Simulation summary

We ran HSE12 on Mg4SSeTe2 (P3m1, No. 156) and found that its calculated minimum direct band gap is 2.873 eV and its hole eff. mass (directional harmonic avg.) is 0.520 m0.
When rhombohedral BiFeO$_3$ ([0001] axis strained uniaxially by -1%) is calculated with HSE06 (remark: without LO-TO splitting), the highest-frequency Γ mode without LO–TO splitting is 676 1/cm. Measurements on unstrained BiFeO3 (R3c) find a highest zone-centre phonon of 598.84 cm⁻¹ (E mode, highest Raman-active mode).
We ran TM on rhombohedral Cu$_4$P$_2$Sr (R-3m) and found that its calculated E$_g$ is 0.00 eV.
We ran TM on trigonal AsGaIn$_2$N$_2$ (P3m1) (remark: doubtful: it includes the strain energy of another functional's geometry) and found that its formation energy from the elements is 0.14 eV/atom.
When monoclinic Cs$_2$SSe$_3$SrZn$_2$ (Cm) is calculated with HSE06, the calculated E$_g$ is 2.77 eV.
When Ba4SbICl4 (Cm) is calculated with r²SCAN, the effective mass of electrons is 0.89 m0.
When trigonal Mg$_2$SSe$_3$Zn$_2$ (P3m1) ([11-20] axis strained uniaxially by -2%) is calculated with r²SCAN, the static ε$_r$ is 8.1.
We ran BEEF-vdW on rhombohedral AlGa$_6$O$_{12}$Sc (R-3) and found that its effective mass of electrons is 0.27 m0.
We ran HSE06 on InAl7N8 (P3m1) (on the lattice of GaAl7N8) and found that its calculated E$_g$ is 2.74 eV.
We ran AK13 on hexagonal BaOSZn (P6$_3$mc) and found that its calculated E$_g$ is 3.60 eV. Experiment gives BaOSZn (orthorhombic) a band gap of 3.9 eV.
We ran r²SCAN on MgMoN2 (P63/mmc) (+1.6% uniaxial strain along [11-20]) and found that its avg. transverse strain ε$_T$ is -0.305 %.
When monoclinic Al$_2$Ga$_3$N$_4$P (Cm) (-2% biaxial strain parallel to (010)) is calculated with PBEsol, the strain energy is 10.92 meV atom⁻¹ and the average in-plane stress (tensile positive) is -7.170 GPa.